HSE06 hybrid DFT predicts that orthorhombic Ba6Na2CdIn3 (Immm) (remark: doubtful: it includes the strain energy of another functional's geometry) has an energy of mixing from Ba2CdIn and Ba2NaIn in the Fm-3m structure of -4.863 meV/atom.